{"formula": "Y2Co2Sn", "sg": "P2/m", "xc": "HSE06", "magnetic moment [μB per atom]": 0.4}
{"formula": "orthorhombic Mn₂ZrWO₈", "sg": "Cmmm, orthorhombic", "xc": "HSE06", "remark": "not the ground state", "magnetic moment [μB per atom]": 0.7}
{"formula": "rhombohedral La₃Mn₂Sb₃O₁₄", "sg": "R3̄m, rhombohedral", "xc": "r²SCAN", "magnetic moment [μB per atom]": 0.5}
{"formula": "Mn2Ag2AsS6", "sg": "C2/m", "xc": "GGA-PBEsol", "remark": "not the ground state", "magnetic moment [μB per atom]": 0.3}
{"formula": "rhombohedral Fe₅Al₂", "sg": "R3̄m, rhombohedral", "xc": "GGA-PBEsol", "magnetic moment [μB per atom]": 1.4}
{"formula": "CrNi5", "sg": "Amm2", "xc": "GGA-PBEsol", "remark": "doubtful", "magnetic moment [μB per atom]": 0.2}
{"formula": "rhombohedral KTmS₂", "sg": "R3̄m, rhombohedral", "case": "(112̄0) surface plane, slab thickness = 6.0 Å", "xc": "GGA-PBEsol", "magnetic moment [μB per atom]": 0.5}
{"formula": "tetragonal GdVO₄", "sg": "I4₁/a, tetragonal", "case": "(001) surface plane, slab thickness = 11.3 Å", "xc": "BEEF-vdW", "magnetic moment [μB per atom]": 1.2}
{"formula": "orthorhombic Rh₂Ni", "sg": "Pmmn, orthorhombic", "xc": "r²SCAN", "magnetic moment [μB per atom]": 0.5}
{"formula": "TaMnCo2", "sg": "Fm-3m", "case": "(110) surface, 6.2 Å film", "xc": "HSE06", "magnetic moment [μB per atom]": 1.5}
{"formula": "orthorhombic VSnS₄", "sg": "Imma, orthorhombic", "case": "(110) surface plane, slab thickness = 7.4 Å", "xc": "HSE06", "remark": "doubtful", "magnetic moment [μB per atom]": 0.1}
{"formula": "orthorhombic CoPt₅Ni₆", "sg": "Immm, orthorhombic", "case": "(001) surface plane, slab thickness = 5.6 Å", "xc": "GGA-PBEsol", "magnetic moment [μB per atom]": 0.7}
{"formula": "tetragonal LiMn₂Rh₃", "sg": "P4/mmm, tetragonal", "xc": "GGA-PBEsol", "magnetic moment [μB per atom]": 1.1}
{"formula": "tetragonal Zr₅Fe₄Rh", "sg": "P4/mmm, tetragonal", "case": "(101) surface plane, slab thickness = 6.2 Å", "xc": "r²SCAN", "magnetic moment [μB per atom]": 0.5}
{"formula": "tetragonal Sr₂FeMoO₆", "sg": "I4/m, tetragonal", "case": "(100) surface plane, slab thickness = 8.3 Å", "xc": "GGA-PBEsol", "magnetic moment [μB per atom]": 0.4}
{"formula": "NiPt", "sg": "C2/m", "measured": "NiPt (disordered, Fm-3m): saturation moment per atom = 0.25 μB (disordered, vibrating sample magnetometer)", "xc": "WC", "magnetic moment [μB per atom]": 0.6}
{"formula": "tetragonal VMn₅Ga₄", "sg": "P4/mmm, tetragonal", "case": "(110) surface plane, slab thickness = 4.0 Å", "xc": "GGA-PBEsol", "remark": "doubtful", "magnetic moment [μB per atom]": 1.3}
{"formula": "trigonal EuCd₂Sb₂", "sg": "P3̄m1, trigonal", "case": "(0001) surface plane, slab thickness = 7.4 Å", "xc": "r²SCAN", "magnetic moment [μB per atom]": 1.4}
{"formula": "TiFe₂Rh", "case": "thin film exposing the (110) face, thickness ≈ 8 Å, Os substituted for the outermost Fe", "xc": "MS-B86bl", "magnetic moment [μB per atom]": 0.7}
{"formula": "rhombohedral Co₇Pt₆", "sg": "R3̄m, rhombohedral", "case": "(101̄1) surface plane, slab thickness = 4.0 Å", "xc": "PBEsol+SOC", "magnetic moment [μB per atom]": 1.2}
{"formula": "WRh₂Co", "case": "thin film exposing the (100) face, ~8 Å thick ({0001} of the parent hexagonal lattice)", "xc": "r²SCAN", "magnetic moment [μB per atom]": 0.3}
{"formula": "CrNi4", "sg": "I4/m", "case": "(001) surface, 6.9 Å film", "xc": "r²SCAN", "magnetic moment [μB per atom]": 1.1}
{"formula": "tetragonal MoCo₃Ni₄", "sg": "I4/mmm, tetragonal", "case": "(100) surface plane, slab thickness = 5.2 Å", "xc": "r²SCAN", "magnetic moment [μB per atom]": 1.0}
{"formula": "tetragonal KNaEuNbO₅", "sg": "P4/nmm, tetragonal", "case": "(100) surface plane, slab thickness = 5.6 Å", "xc": "HSE06", "magnetic moment [μB per atom]": 0.7}